Computed values

* AlClI2* → AlClI* + I* on the Al-terminated D0₂₃ ZrAl3(110) surface: rev-vdW-DF2 (remark: this method puts whole depositions too far uphill) ΔE_rxn (species adsorbed separately) -0.15 eV
* AlTi2N [P6_3/mmc], vacancy-assisted Ge migration, Al-site substitutional–vacancy pair, vacancy also on the Al site: PBEsol on r2SCAN geometries (remark: the same calculation in r2SCAN missed its lab check; diffusion in real samples may be far faster) activation energy for diffusion including the vacancy formation energy relative to bulk aluminum 3.78 eV
* HfO2:Sr (Pca2₁, 6.25% cation-site substitution, 3.12% of O sites vacant for charge balance), (111) film under 0% biaxial strain, one quasirandom Hf30Sr2O62 supercell, lowest of the unconstrained polarization-reversal paths found, 32 f.u. reversed: r2SCAN+rVV10 cell volume per cation at the saddle point 33.46 Å^3, theoretical E_gap (at the transition state) 4.27 eV
* amorphous ZrO2 on amorphous Al2O3, Al atom (bonded to 3 O at 1.81 to 1.82 Å and 1 Zr at 2.89 Å; 1.6 Å from the defect's centre; 1.2 Å into the amorphous Al2O3 from the interface) at an O vacancy (charge 0; 0.5 Å into the amorphous Al2O3 from the interface) in a stack: r2SCAN ΔSCF on HSE06 geometries (remark: atoms' shifts narrowly missed their lab check; one small model of the interface; the frozen core made Al's shifts 12% off in test molecules) Al 2p XPS peak shift toward higher binding energy from the average position inside the amorphous Al2O3 before the defect is introduced -1.56 eV
* unsupported 6-cation-layer HfO2 (001) slab cleaved from the tetragonal P42/nmc phase, 1 oxygen per 25 Å² of each face exchanged for 2 fluorine apiece, indices for lattice parameters 3.6, 3.6 and 5.2 Å: r2SCAN on r2SCAN+rVV10 geometries (remark: not checked against measurements; the film left that phase as it relaxed, and what it became depends on the search) surface excess energy per unit area, averaged over the top and bottom surfaces and referenced to the crystal and free HF and H2O at 0 K -0.443 J/m2, formation energy relative to bulk monoclinic P21/c and gas-phase HF and H2O at 0 K 30.5 meV per cation
* transition state of the second step of aqueous silicon–nitrogen bond cleavage by HF in the silicon nitride model compound Si(NH2)2(OH)–NHSiH3, 6 further explicit waters, etchant at 1 mol/L, associative path; at this point: H transfer: B3LYP-D4/C-PCM r(Si–N_leaving) 1.738 Å, absolute value of the imaginary frequency 626 cm-1
* BN [P63mc], wurtzite structure, in tension along [0001], other stresses relaxed: RPBE (remark: not checked against measurements) engineering tensile strain at peak stress 8.8 %
* surface reaction CHCHCH* → C2H2* + CH* on η2 CuAl(001) (Al/Cu termination, b < c < a setting): RPBE//rev-vdW-DF2 (remark: the surface itself rearranges) activation barrier relative to the adsorbed reactant 2.21 eV